First-principles data

Crystal; Symmetry; Functional; Result
trigonal IrGaLaO₆; P3̄1c; r2SCAN; "Ga quadrupolar coupling constant CQ (absolute value) 5.28 MHz; highest NQR transition frequency for Ga 2.65 MHz; Vzz at the O nucleus 6.75 ×10²¹ V/m²; asymmetry parameter of the electric field gradient at O 0.22; O quadrupolar coupling constant CQ (absolute value) 4.18 MHz; highest NQR transition frequency for O 1.24 MHz"
orthorhombic BeVH; Cmcm; r2SCAN; "V 3d electron count per atom (filled states) 4.0; barycentre of the filled part of the V 3d band referenced to the Fermi energy -2.20 eV; H 1s electron count per atom (filled states) 1.0; barycentre of the filled part of the H 1s band referenced to the Fermi energy -7.35 eV"
Y8GeAs3Te4; R-3m; r2SCAN+rVV10; "Bader volume averaged over Y sites 16.3 Å3; Bader volume averaged over Ge sites 35.0 Å3; Bader volume averaged over As sites 34.3 Å3; Bader volume averaged over Te sites 40.0 Å3"
monoclinic Sn₂Ga₅In₂; C2/m; r2SCAN; "minimum Ga–Ga interatomic distance 2.63 angstrom; nearest-neighbour Ga–Sn distance 2.90 angstrom; nearest-neighbour In–Ga distance 2.98 angstrom"
tetragonal Tl₂NaRbCl₈; I4̄; r2SCAN+rVV10; "mean Bader effective charge QB of Rb 0.86 e; mean Bader effective charge QB of Na 0.91 e; mean Bader effective charge QB of Tl 1.37 e; mean Bader effective charge QB of Cl -0.56 e"
cubic ZnNi₄Ca; F4̄3m; r2SCAN; "ε2 at 0.5 eV excluding the intraband (Drude) term 75; ε2 at 0.75 eV excluding the intraband (Drude) term 55; ε2 at 1 eV excluding the intraband (Drude) term 52; ε2 at 1.25 eV excluding the intraband (Drude) term 42; ε2 at 1.5 eV excluding the intraband (Drude) term 33; ε2 at 2 eV excluding the intraband (Drude) term 19"
hexagonal Co₃Si; P6₃/mmc; r2SCAN; magnetic moment per atom 1.0 μB per atom
Sc4HfAu5; P4/mmm; r2SCAN; "mean Bader effective charge QB of Sc 1.66 e; mean Bader effective charge QB of Hf 1.65 e; mean Bader effective charge QB of Au -1.66 e"